Simulation summary

With vdW-DF-C09, we obtain for Ga2PSb [P3m1] (remark: doubtful) a density of states within about 0.2 eV of the Fermi level of 0.049 states/eV per atom.

Calculations on ZrPtSe4 [No. 10] (pressure: 8 GPa) with PBE+D3(BJ) (remark: doubtful) yield a density of states within about 0.2 eV of the Fermi level of 0.204 states/eV per atom.

With DFT-LDA, we obtain for 1T-TiSe2 ((0001)-plane biaxial strain: -1.6%) a density of states within about 0.2 eV of the Fermi level of 0.334 states/eV per atom, a mean Fermi velocity of 4.203 10⁵ m/s, an energy relative to the unstrained cell of 4.793 meV/atom and a mean in-plane stress, positive in tension of -2.367 GPa.

Calculations on PbSi4Ge5 [No. 119] (+2% biaxial (001) strain at constant perpendicular cell length) with GGA-PBE yield a density of states within about 0.2 eV of the Fermi level of 0.066 states/eV per atom, an energy relative to the unstrained cell of 8.363 meV/atom and a mean in-plane stress, positive in tension of 2.674 GPa.

With revPBE, we obtain for ZrTi2VSi4 [No. 47] a density of states within about 0.2 eV of the Fermi level of 0.596 states/eV per atom.

With r²SCAN, we obtain for Pb2BiTaO6 [P4/mmm] a density of states within about 0.2 eV of the Fermi level of 0.182 states/eV per atom.

Calculations on WMo2 [No. 69] with DFT-LDA yield a density of states within about 0.2 eV of the Fermi level of 0.542 states/eV per atom and a mean Fermi velocity of 7.938 10⁵ m/s.

With AM05, we obtain for AgAl [No. 166] (+2.4% uniaxial deformation along [0001]) a density of states within about 0.2 eV of the Fermi level of 0.317 states/eV per atom, a mean Fermi velocity of 9.735 10⁵ m/s, an energy relative to the unstrained cell of 4.965 meV/atom and a uniaxial stress, positive in tension of 3.909 GPa.